Computed values

NdBe13 (Fm-3c); r²SCAN; colour parameter L* 73; a* 1; CIE b* 3; CIELAB chroma C* 3
VFe6Si (P4/mmm); r²SCAN; colour parameter L* 81; a* -1; CIE b* 1; CIELAB chroma C* 1
Hf3Zn11 (Immm); r²SCAN; colour parameter L* 77; a* -1; CIE b* 7; CIELAB chroma C* 7
Ag2Pd3Se6 (C2/m); r²SCAN; colour parameter L* 83; a* -2; CIE b* 2; CIELAB chroma C* 3